Calculated properties

VPt₃ (Pm-3m, No. 221), -1% [111] uniaxial strain | MN15-L | theoretical E_g: 0.00 eV
CoPt₂Cu (Pmmm, No. 47) | DFT-HSE06 | theoretical E_g: 0.00 eV